compound & symmetry & system & method & result \\
\hline
α-Al2O3(0001) & R-3c & 4.4 Å thick film & PBE0@PBE & ionization potential 7.30 eV \\
ZnGaAlO4 & Imma & Li substituting for Zn, 1 in 4 & DFT (r2SCAN) & lattice constant a 5.724 Å; lattice constant b 5.843 Å; lattice constant c 8.213 Å; mean distance from the doped site to its 4 nearest neighbours 1.968 Å; change in volume per atom -0.561 % \\
Cd5HgSe3Te3 & Cm & - & PET-OMat-S+D3(BJ) (machine-learned potential) & energy of formation -0.37 eV per atom \\
Cd12Se9TeS2 & Cm & - & Stillinger-Weber (force field) & volume 27.7 Å³ per atom \\